| compound | case | method | remark | N-H bond length in the transition state (breaking bond) [Å] | absolute value of the transition-state imaginary frequency, frozen slab [1/cm] | Bader charge on the adsorbate in the transition state (net) [e] | change in forward activation energy on including zero-point energy [eV] |
|---|---|---|---|---|---|---|---|
| reaction Mo(NH3)Cp2* → Mo(NH2)Cp2* + H* on Mo/N-terminated β-Mo2N(001) | - | rev-vdW-DF2 | - | 1.34 | 1174 | -1.54 | -0.15 |
| the reaction N2H4* → NH2NH* + H* on Ir(111) precovered with 7.8 Cl per nm² | 1.03 nm² cell | rev-vdW-DF2 | the barrier may be too high, as the path starts above the reactants' lowest state; the layer rearranges into a higher form than its reference, and a lower one may exist; the search may have missed a lower arrangement of the layer | 1.62 | 709 | 0.11 | -0.22 |